Simulation summary

Within r2SCAN+rVV10, pseudomorphic Pd on Au(111) (3 monolayers) is found to have a work function of 5.08 eV, a closest film–substrate contact to Au, first film layer of 2.80 angstrom, an average Bader charge of the first-layer atoms of 0.02 e, an abs(μ_spin) per atom (Hirshfeld, top layer) of 0.42 Bohr magnetons and a surface d-band center vs. E_F, top layer of -1.72 eV.
Within r²SCAN, a Zn atom (neighbours O at 1.94, 1.95, 1.97 and 2.05 Å; nearest metal Ga at 3.07 Å; 2.74 Å from the defect) at interstitial H (charge 0; as H on metal; nearest metals Zn at 1.8 Å, Zn at 2.7 Å, Ga at 3.0 Å, Ga at 3.3 Å and Ga at 3.3 Å) in InGaZnO₄ with an amorphous structure (remark: a learned potential made the glass; the isotropic part lacks core polarization; this form is never the stable one in HSE06) is found to have an A_iso(⁶⁷Zn) of -5.5 MHz, a smallest-magnitude ⁶⁷Zn A-tensor principal component of -5.0 MHz, an intermediate-magnitude principal value of the ⁶⁷Zn hyperfine tensor of -5.6 MHz and a largest-magnitude principal value of the ⁶⁷Zn hyperfine tensor of -5.7 MHz.
Within ωB97M-V/SMD//B3LYP-D4, H₂PO₄⁻-assisted hydrolysis of the Si–O bond in Si(OSiH₃)F₂-OSiH₃ (SiO₂ cluster model) in aqueous solution (3 additional explicit water molecules, 1 M etchant, associative mechanism) (remark: this method missed its lab check) is found to have a ΔG_RC relative to isolated reactants (T = 25 °C) of 22.4 kJ mol⁻¹, a Gibbs free energy change at 25 °C from the separated reactants to transition state 1 (Si-O bond-forming step) of 40.9 kJ mol⁻¹, a free energy of intermediate 1 (adduct) at 25 °C with respect to the separated reactants of 24.2 kJ mol⁻¹, a G_rel of intermediate 2 (adduct, 25 °C, reference: reactants at infinite separation) of 15.0 kJ mol⁻¹, a Gibbs free energy of the third intermediate (adduct) relative to the separated reactants at 25 °C of 36.9 kJ mol⁻¹ and a ΔG(isolated reactants → Si–O cleavage TS4) at 25 °C of 40.6 kJ mol⁻¹.
Within r²SCAN, wurtzite AlN with Mg on 6.25% of the cation sites and Mo on 2.08% of the cation sites (stress-free, one quasi-random Al44Mg3MoN48 cell) is found to have a longitudinal wave velocity along the c axis at constant electric displacement of 10.51 km/s.
Within HSE, an Ag interstitial defect in polar orthorhombic HfO₂ in Pca2₁, #29 (most stable configuration on the diffusion path) (remark: a rival form or path lies close; not checked against measurements) is found to have a minimum principal component of the elastic dipole tensor, charge state +1, Fermi level at the valence band maximum (positive for expansion) of 20.2 eV, an intermediate principal value of the elastic dipole tensor (positive = expansive) for charge state +1, Fermi level at the VBM of 22.9 eV and a most positive principal value of the elastic dipole tensor for charge state +1, Fermi level pinned at the VBM (positive for an expansive defect) of 30.5 eV.
Within r2SCAN on HSE06 geometries, B on Si's site next to Zn on Si's site in diamond cubic Si in Fd-3m (charge 0, spin 1/2, about Cs symmetry, nucleus: Zn with 3 Si at 2.34 to 2.42 Å, part of the defect, 2.42 Å from the atom with the most spin) (remark: the ground state is unsure; probably depends on the cell's size) is found to have a ⁶⁷Zn quadrupolar coupling constant C_Q of 51.4 MHz and a N↑ − N↓ in the atom's Voronoi cell of 0.095 electrons.
Within rev-vdW-DF2//r2SCAN+rVV10, the reaction O-AlMe(OiPr)* + H2O → O-Al(OH)(OiPr)* + CH4 (co-reactant's ligand exchange; following O-H* + AlMe2(OiPr) → O-AlMe(OiPr)* + CH4; the grafted Al is bonded to one O and one OH of the surface) on hydroxylated α-cristobalite SiO₂(101) with 4.9 single silanols per nm² (A = 1.63 nm² per surface cell) (remark: not checked against measurements) is found to have an adsorption energy before reaction (negative if bound) of -0.85 eV, a reaction energy after desorption of the gaseous product, relative to the separated reactants of -1.40 eV, an E(adsorbed products) − E(separated reactants), before desorption of -1.53 eV and an energy cost of desorbing the gaseous product from the surface of 0.14 eV.
gaseous Mo(NtBu)Br2 (name: dibromo(tert-butylimido)molybdenum) was studied in binary-encounter-Bethe (BEB) theory on Hartree-Fock orbitals with an ωB97M-V threshold (remark: not checked against measurements; Hartree-Fock's electronic state may differ from DFT's), where its ionization rate constant K_iz for Maxwellian electrons at T_e = 2 eV equals 6.4e-16 m³/s, its ionization rate constant K_iz for Maxwellian electrons at T_e = 3 eV equals 5.1e-15 m³/s, its ionization rate constant K_iz for Maxwellian electrons at T_e = 5 eV equals 3.3e-14 m³/s and its ionization rate constant K_iz for Maxwellian electrons at T_e = 10 eV equals 1.7e-13 m³/s.